Computed values

Crystal, Theory, Remark, Result
"Al(CH₂CHCH₂)(C₂H₅)₂(a) → Al(C₂H₅)₂(a) + CH₂CHCH₂(a), RhAl(110), Al/Rh termination", harmonic transition-state theory on rev-vdW-DF2, this method missed its lab check on barriers, "decadic logarithm of the forward rate coefficient in s⁻¹ at 200 °C 10.9; decadic logarithm of the forward rate coefficient in s⁻¹ at 300 °C 11.3; decadic logarithm of the forward rate coefficient in s⁻¹ at 400 °C 11.6; lg(k_rev/s⁻¹) at 300 °C, site-normalised, unit coverages 7.3; reactive sticking coefficient at 300 °C (log10) 0.0"
reaction Mo((CH3)3CN)* → Mo(CH3C(CH2)(CH3)N)* + H* on Si-terminated hexagonal MoSi2(10-11), harmonic transition-state theory on RPBE//rev-vdW-DF2, -, "decadic logarithm of the forward rate coefficient in s⁻¹ at 200 °C -7.9; decadic logarithm of the forward rate coefficient in s⁻¹ at 300 °C -4.4; decadic logarithm of the forward rate coefficient in s⁻¹ at 400 °C -1.9; lg(k_rev/s⁻¹) at 300 °C, site-normalised, unit coverages -4.9"